Computed values

formula & symmetry & functional & energy relative to the I4̄2m phase [meV per atom] \\
\hline
ordered Ba₀.₅Sr₀.₅ZrO₃ & #25 & SevenNet-0 (machine-learned potential) & 11.74 \\